wet-etch step in which HF and H3O⁺ in water jointly break the Ge-O bond of the GeO2 cluster model Ge(OH)3-OGeH3, 3 extra explicit H2O, [preassociated etchant] = 1 M, associative alternative to the lowest-energy path found by ωB97M-V/SMD//B3LYP-D4 (remark: this method missed its lab check) -> ΔG‡ at 25 °C (maximum rise in G from the reactants or any prior minimum) 37.9 kJ mol⁻¹
the aqueous cleavage of the Hf-O bond of Hf(OH)3-OTi(OH)3 (a cluster model of doped or mixed HfO2) by acid hydrolysis with H3O⁺, 3 further explicit waters, etchant at 1 mol/L, hydrolysis by ωB97M-V/SMD//B3LYP-D4 (remark: this method missed its lab check; the metal has fewer neighbors than in many solids, so may react far more easily than its film; the metal may hold too few waters; ωB97M-V's barriers on metals are below measured ones; forms with a further bridge, which can be much lower, were left out) -> ΔG‡ at 25 °C (maximum rise in G from the reactants or any prior minimum) 75.7 kJ mol⁻¹, base-10 logarithm of the per-bond Eyring rate in s⁻¹ at 25 °C and an etchant concentration of 1 mol L⁻¹ -0.5
Sn-O bond breaking by Cl⁻(aq) in SnO2 modeled as a Sn(OH)3-OSn(OH)3 cluster, 3 additional explicit water molecules, 1 M etchant, pathway in which the metal first binds the incoming group by r²SCAN-D4/SMD//B3LYP-D4 (remark: this method missed its lab check; the metal has fewer neighbors than in many solids, so may react far more easily than its film; the metal may hold too few waters; ωB97M-V's barriers on metals are below measured ones; forms with a further bridge, which can be much lower, were left out) -> ΔG‡ at 25 °C (maximum rise in G from the reactants or any prior minimum) 46.3 kJ mol⁻¹, base-10 logarithm of the per-bond Eyring rate in s⁻¹ at 25 °C and an etchant concentration of 1 mol L⁻¹ 4.7
wet-etch step in which HF and H3O⁺ in water jointly break the Sc-N bond of the ScN cluster model Sc(OH)2(H2O)-NHSc(OH)2(H2O), 3 additional explicit water molecules, 1 M preassociated etchant, incoming ligand binds to the metal first by ωB97M-V/SMD//B3LYP-D4 (remark: this method missed its lab check; rough, as its top isn't a saddle; the metal has fewer neighbors than in many solids, so may react far more easily than its film; the metal may hold too few waters; ωB97M-V's barriers on metals are below measured ones; forms with a further bridge, which can be much lower, were left out) -> ΔG‡ at 25 °C (maximum rise in G from the reactants or any prior minimum) 68.3 kJ mol⁻¹, log₁₀(k_TST/s⁻¹) per bond (25 °C, [preassociated etchant] = 1 M) 0.8
Si–C bond scission in SiF3–CH3 (low-k SiCOH cluster model) by HF together with H3O⁺ in water, 3 more waters included explicitly, 1 mol dm⁻³ etchant with its components already associated, proceeds associatively by PBE0-D3(BJ)/SMD//B3LYP-D4 (remark: this method missed its lab check) -> ΔG‡ at 25 °C (maximum rise in G from the reactants or any prior minimum) 152.6 kJ mol⁻¹, log₁₀(k_TST/s⁻¹) per bond (25 °C, [preassociated etchant] = 1 M) -13.9
cleavage of the Si–Si bond in the Si cluster model SiHF2-SiH3 by HF in water, associative attack at 1 molar etchant, with 3 more water molecules included explicitly by ωB97M-V/SMD//B3LYP-D4 (remark: this method missed its lab check) -> ΔG‡ at 25 °C (maximum rise in G from the reactants or any prior minimum) 76.3 kJ mol⁻¹, base-10 logarithm of the per-bond Eyring rate in s⁻¹ at 25 °C and an etchant concentration of 1 mol L⁻¹ -0.6, log10 of the dilute-limit bimolecular TST rate constant per bond in M⁻¹ s⁻¹ at 25 °C -0.6
Si–Ge bond cleavage in SiH2(GeH3)-GeH3 (SiGe cluster model) by HF with HCl in aqueous solution, adduct-free direct pathway, 1 M etchant as a preformed complex, 3 added explicit waters by ωB97M-V/SMD//B3LYP-D4 (remark: this method missed its lab check; ωB97M-V's barriers for Ge and SiGe are far above those from measured etch rates) -> ΔG‡ at 25 °C (maximum rise in G from the reactants or any prior minimum) 116.1 kJ mol⁻¹, log₁₀(k_TST/s⁻¹) per bond (25 °C, [preassociated etchant] = 1 M) -7.5
aqueous cleavage of the Ti-N bond of Ti(OOH)(OH)2-NHTi(OH)3 (a cluster model of titanium nitride in peroxide) by H3PO4, 3 additional explicit water molecules, 1 M etchant, pathway in which the metal first binds the incoming group by LC-ωPBE-D3(BJ)/SMD//B3LYP-D4 (remark: this method missed its lab check; the metal has fewer neighbors than in many solids, so may react far more easily than its film; the metal may hold too few waters; ωB97M-V's barriers on metals are below measured ones; forms with a further bridge, which can be much lower, were left out) -> ΔG‡ at 25 °C (maximum rise in G from the reactants or any prior minimum) 37.0 kJ mol⁻¹, base-10 logarithm of the per-bond Eyring rate in s⁻¹ at 25 °C and an etchant concentration of 1 mol L⁻¹ 6.3
aqueous oxidation of the Si-Si bond of SiH2-SiH2 in the ring SiH2(SiH2)5 (a cluster model of amorphous silicon) by HO2⁻, stepwise oxidative pathway, 1 M etchant, 3 added explicit waters by LC-ωPBE-D3(BJ)/SMD//B3LYP-D4 (remark: this method missed its lab check) -> ΔG‡ at 25 °C (maximum rise in G from the reactants or any prior minimum) 72.7 kJ mol⁻¹, base-10 logarithm of the per-bond Eyring rate in s⁻¹ at 25 °C and an etchant concentration of 1 mol L⁻¹ 0.1
Si–O bond cleavage in Si(OH)3-OSi(OH)3 (a cluster model of SiO2) by HF in aqueous solution, with 3 extra explicit water molecules and 1 M etchant, via an associative route other than the lowest route identified by DLPNO-CCSD(T)/CBS//B3LYP-D4 plus ωB97M-V/SMD solvation (remark: this method missed its lab check) -> ΔG‡ at 25 °C (maximum rise in G from the reactants or any prior minimum) 77.4 kJ mol⁻¹
Si–O bond-breaking reaction of HF with the aluminum silicate cluster Si(OH)3-OAl(OH)2(H2O) in water, associative attack at 1 molar etchant, with 3 more water molecules included explicitly by ωB97M-V/SMD//B3LYP-D4 (remark: this method missed its lab check; the metal has fewer neighbors than in many solids, so may react far more easily than its film; the metal may hold too few waters; forms with a further bridge, which can be much lower, were left out) -> ΔG‡ at 25 °C (maximum rise in G from the reactants or any prior minimum) 58.1 kJ mol⁻¹, base-10 logarithm of the per-bond Eyring rate in s⁻¹ at 25 °C and an etchant concentration of 1 mol L⁻¹ 2.6
acid hydrolysis of the Si–Si bond in the silicon cluster model Si(SiH3)F2-SiH3 by H3O⁺ in aqueous solution, 1 M etchant, +3 explicit H2O, direct reaction, no adduct formed by ωB97M-V/C-PCM//B3LYP-D4 (remark: this method missed its lab check; probably too high, as the hydronium must stay beside the bond) -> ΔG‡ at 25 °C (maximum rise in G from the reactants or any prior minimum) 174.9 kJ mol⁻¹, base-10 logarithm of the per-bond Eyring rate in s⁻¹ at 25 °C and an etchant concentration of 1 mol L⁻¹ -17.9
aqueous cleavage of the Si-O bond of SiH3-OSiH3 (a cluster model of hydrogen silsesquioxane) by acid hydrolysis with H3O⁺, associative attack at 1 molar etchant, with 3 more water molecules included explicitly by DLPNO-CCSD(T)/CBS//B3LYP-D4 plus ωB97M-V/SMD solvation (remark: this method missed its lab check; probably too high, as the hydronium must stay beside the bond) -> ΔG‡ at 25 °C (maximum rise in G from the reactants or any prior minimum) 78.3 kJ mol⁻¹, base-10 logarithm of the per-bond Eyring rate in s⁻¹ at 25 °C and an etchant concentration of 1 mol L⁻¹ -0.9
the aqueous cleavage of the Si-Si bond of Si(OH)3-SiH2OH (a cluster model of silicon) by water, 3 further explicit waters, in pure water, an alternative to the lowest path found, associative path by DLPNO-CCSD(T)/CBS//B3LYP-D4 plus ωB97M-V/SMD solvation (remark: this method missed its lab check) -> ΔG‡ at 25 °C (maximum rise in G from the reactants or any prior minimum) 124.2 kJ mol⁻¹
the aqueous oxidation of the Si-Si bond of Si(OSiH3)(SiH3)(OH)-SiH3 (a cluster model of silicon with oxygen) by H2O2, 3 further explicit waters, etchant at 1 mol/L, multistep oxidation by r²SCAN-D4/SMD//B3LYP-D4 (remark: this method missed its lab check) -> ΔG‡ at 25 °C (maximum rise in G from the reactants or any prior minimum) 61.7 kJ mol⁻¹, base-10 logarithm of the per-bond Eyring rate in s⁻¹ at 25 °C and an etchant concentration of 1 mol L⁻¹ 2.0
aqueous cleavage of the Si-O bond of Si(C(CH3)3)(OH)2-OSiH3 (a cluster model of a low-k film or a silane's monolayer) by OH⁻, associative attack at 1 molar etchant, with 3 more water molecules included explicitly by PBE0-D3(BJ)/SMD//B3LYP-D4 (remark: this method missed its lab check) -> ΔG‡ at 25 °C (maximum rise in G from the reactants or any prior minimum) 81.7 kJ mol⁻¹, base-10 logarithm of the per-bond Eyring rate in s⁻¹ at 25 °C and an etchant concentration of 1 mol L⁻¹ -1.5
aqueous cleavage of the Si-N bond of Si(OPO(OH)2)(OH)2-NHSiH3 (a cluster model of nitride in phosphoric acid) by OH⁻, associative attack at 1 molar etchant, with 3 more water molecules included explicitly by ωB97M-V/C-PCM//B3LYP-D4 (remark: this method missed its lab check; ωB97M-V's Si-N barriers are far below those from measured etch rates) -> ΔG‡ at 25 °C (maximum rise in G from the reactants or any prior minimum) 72.9 kJ mol⁻¹, base-10 logarithm of the per-bond Eyring rate in s⁻¹ at 25 °C and an etchant concentration of 1 mol L⁻¹ 0.0
Ga-O bond breaking by F⁻(aq) in Ga2O3 modeled as a Ga(OH)F(H2O)-OGa(OH)2(H2O) cluster, 3 additional explicit water molecules, 1 M etchant, pathway in which the metal first binds the incoming group by r²SCAN-D4/SMD//B3LYP-D4 (remark: this method missed its lab check; the metal has fewer neighbors than in many solids, so may react far more easily than its film; the metal may hold too few waters; ωB97M-V's barriers on metals are below measured ones; forms with a further bridge, which can be much lower, were left out) -> ΔG‡ at 25 °C (maximum rise in G from the reactants or any prior minimum) 23.8 kJ mol⁻¹, base-10 logarithm of the per-bond Eyring rate in s⁻¹ at 25 °C and an etchant concentration of 1 mol L⁻¹ 8.6
aqueous etch step in which H2O, aided by ethylenediamine (en), breaks the Si-Ge bond of the SiGe model cluster Si(GeH3)(OH)2-GeH3, associative attack at 1 molar etchant, with 3 more water molecules included explicitly by ωB97M-V/C-PCM//B3LYP-D4 (remark: this method missed its lab check; ωB97M-V's barriers for Ge and SiGe are far above those from measured etch rates) -> ΔG‡ at 25 °C (maximum rise in G from the reactants or any prior minimum) 32.4 kJ mol⁻¹, base-10 logarithm of the per-bond Eyring rate in s⁻¹ at 25 °C and an etchant concentration of 1 mol L⁻¹ 7.1
Ge-O bond-breaking step in wet etching of GeO2 (modeled by the Ge(OH)3-OGeH3 cluster) by liquid water, microsolvated by 3 additional waters, in pure water, associative channel, not the lowest located by ωB97M-V/C-PCM//B3LYP-D4 (remark: this method missed its lab check) -> ΔG‡ at 25 °C (maximum rise in G from the reactants or any prior minimum) 76.7 kJ mol⁻¹
Si(GeH3)2(OH)-SiH3 + H2O2 reaction in water (Si-Si bond oxidation, SiGe cluster model), explicit solvation by 3 extra H2O, etchant conc. 1 M, nonconcerted oxidation, alternate mechanism to the lowest found by r²SCAN-D4/SMD//B3LYP-D4 (remark: this method missed its lab check) -> ΔG‡ at 25 °C (maximum rise in G from the reactants or any prior minimum) 69.9 kJ mol⁻¹
wet-etch step in which HF(aq) cleaves the Ga-O bond of Ga(OH)2(H2O)-OSn(OH)3 (a cluster standing in for IGZO, ITO or another oxide of In, Ga, Zn or Sn), 3 additional explicit water molecules, 1 M etchant, pathway in which the metal first binds the incoming group by ωB97M-V/C-PCM//B3LYP-D4 (remark: this method missed its lab check; the metal has fewer neighbors than in many solids, so may react far more easily than its film; the metal may hold too few waters; ωB97M-V's barriers on metals are below measured ones; forms with a further bridge, which can be much lower, were left out) -> ΔG‡ at 25 °C (maximum rise in G from the reactants or any prior minimum) 42.6 kJ mol⁻¹, base-10 logarithm of the per-bond Eyring rate in s⁻¹ at 25 °C and an etchant concentration of 1 mol L⁻¹ 5.3
Ge-Si bond breaking by F⁻(aq) in SiGe modeled as a GeF3-SiH3 cluster, associative attack at 1 molar etchant, with 3 more water molecules included explicitly by DLPNO-CCSD(T)/CBS//B3LYP-D4 plus ωB97M-V/SMD solvation (remark: this method missed its lab check; ωB97M-V's barriers for Ge and SiGe are far above those from measured etch rates) -> ΔG‡ at 25 °C (maximum rise in G from the reactants or any prior minimum) 177.2 kJ mol⁻¹, base-10 logarithm of the per-bond Eyring rate in s⁻¹ at 25 °C and an etchant concentration of 1 mol L⁻¹ -18.3
wet-chemical oxidation of the Si-H bond in a Si(SiH3)(OH)2-H cluster representing silicon by aqueous HO2⁻, stepwise oxidative pathway, 1 M etchant, 3 added explicit waters by ωB97M-V/SMD//B3LYP-D4 (remark: this method missed its lab check) -> ΔG‡ at 25 °C (maximum rise in G from the reactants or any prior minimum) 63.9 kJ mol⁻¹, base-10 logarithm of the per-bond Eyring rate in s⁻¹ at 25 °C and an etchant concentration of 1 mol L⁻¹ 1.6, log10 of the dilute-limit bimolecular TST rate constant per bond in M⁻¹ s⁻¹ at 25 °C 4.4
Si-H bond cleavage in Si(GeH3)2(OH)-H (SiGe cluster model) by aqueous HF2⁻, associative attack at 1 molar etchant, with 3 more water molecules included explicitly by PBE0-D3(BJ)/SMD//B3LYP-D4 (remark: this method missed its lab check) -> ΔG‡ at 25 °C (maximum rise in G from the reactants or any prior minimum) 64.4 kJ mol⁻¹, base-10 logarithm of the per-bond Eyring rate in s⁻¹ at 25 °C and an etchant concentration of 1 mol L⁻¹ 1.5
reaction of Si(OH)3-OPO(OH)2 (phosphosilicate glass model cluster) with liquid water to break the Si–O bond, pure water, 3 explicit water molecules added, via the associative pathway by ωB97M-V/C-PCM//B3LYP-D4 (remark: this method missed its lab check) -> ΔG‡ at 25 °C (maximum rise in G from the reactants or any prior minimum) 50.6 kJ mol⁻¹, per-bond log10 TST rate (rate in s⁻¹) in water alone at T = 25 °C 3.9
Si-O bond-breaking step in wet etching of SiO2 (modeled by the Si(OH)3-OSi(OH)3 cluster) by liquid water, pure water, 3 explicit water molecules added, via the associative pathway by ωB97M-V/C-PCM//B3LYP-D4 (remark: this method missed its lab check) -> ΔG‡ at 25 °C (maximum rise in G from the reactants or any prior minimum) 86.3 kJ mol⁻¹, per-bond log10 TST rate (rate in s⁻¹) in water alone at T = 25 °C -2.3
aqueous cleavage of the Si-Cl bond of Si(OSiH3)(OH)2-Cl (a cluster model of SiO2 with leftover Cl) by HF, plus 3 explicit H2O, etchant conc. 1 M, proceeding directly with no adduct on a path other than the lowest found by ωB97M-V/C-PCM//B3LYP-D4 (remark: this method missed its lab check) -> ΔG‡ at 25 °C (maximum rise in G from the reactants or any prior minimum) 50.5 kJ mol⁻¹
breaking of the Ge–H bond in GeH3-H by aqueous HF2⁻, 1 M etchant, +3 explicit H2O, direct reaction, no adduct formed by ωB97M-V/SMD//B3LYP-D4 (remark: this method missed its lab check; ωB97M-V's barriers for Ge and SiGe are far above those from measured etch rates) -> ΔG‡ at 25 °C (maximum rise in G from the reactants or any prior minimum) 128.3 kJ mol⁻¹, base-10 logarithm of the per-bond Eyring rate in s⁻¹ at 25 °C and an etchant concentration of 1 mol L⁻¹ -9.7, log10 of the dilute-limit bimolecular TST rate constant per bond in M⁻¹ s⁻¹ at 25 °C -9.7
cleavage of the Ge-H bond in GeH(GeH3)2-H (Ge cluster model) by aqueous HF2⁻, no further explicit waters, etchant at 1 mol/L, direct path with no adduct by r²SCAN-D4/SMD//B3LYP-D4 (remark: this method missed its lab check; with so few waters the separated reactants lie too high, so the etchant seems too reactive; ωB97M-V's barriers for Ge and SiGe are far above those from measured etch rates) -> ΔG‡ at 25 °C (maximum rise in G from the reactants or any prior minimum) 111.3 kJ mol⁻¹, base-10 logarithm of the per-bond Eyring rate in s⁻¹ at 25 °C and an etchant concentration of 1 mol L⁻¹ -6.7
Si–Si bond rupture in aqueous medium with F⁻ as the etching species (silicon represented by the cluster Si(OH)3–SiH3), no further explicit waters, etchant at 1 mol/L, associative path by PBE0-D3(BJ)/SMD//B3LYP-D4 (remark: this method missed its lab check; with so few waters the separated reactants lie too high, so the etchant seems too reactive) -> ΔG‡ at 25 °C (maximum rise in G from the reactants or any prior minimum) 27.4 kJ mol⁻¹, base-10 logarithm of the per-bond Eyring rate in s⁻¹ at 25 °C and an etchant concentration of 1 mol L⁻¹ 8.0
cleavage of the Si–O bond of Si(OH)F2-OH by HF in the presence of H3O⁺ in water, 3 extra explicit H2O, [preassociated etchant] = 1 M, associative alternative to the lowest-energy path found by DLPNO-CCSD(T)/CBS//B3LYP-D4 plus ωB97M-V/SMD solvation (remark: this method missed its lab check) -> ΔG‡ at 25 °C (maximum rise in G from the reactants or any prior minimum) 52.6 kJ mol⁻¹